Compound & Space group & Case & Theory & Result \\
\hline
In3Sn5 & Pmmm, no. 47 & neutral Sn vacancy (VSn) (site 2 of 4), 32-atom cell, In-rich growth conditions & PBEsol & formation enthalpy 0.40 eV \\
NbWTe4 & Cm, no. 8 & - & rev-vdW-DF2 & density of states within about 0.2 eV of the Fermi energy 0.548 states/eV per atom \\